| Compound | System | Functional | Remark | ΔΔE_ads vs. clean surface (positive = weaker binding) [eV] |
|---|---|---|---|---|
| Ru(CO)5 on the (0001) surface of ruthenium precovered with 5.0 oxygen atoms per nm² | in-plane cell area 1.59 nm² | rev-vdW-DF2 | this method missed its lab check on clean surfaces; a ligand is bound by another atom than usual; an adsorbed state may be short-lived; it may split as it lands | 0.88 |